Simulation summary

DFT-r2SCAN predicts that silicon substituting for boron (Si_B) in calcite-type aluminum orthoborate (1 out of 8) (remark: doubtful) has a largest spin moment on one atom of 0.124 μB.
SevenNet-0 (machine-learned potential) predicts that CoCuSi2(100) (space group Pmn21, No. 31) (film 5.1 angstroms in thickness) has a surface energy of 1.28 J/m2.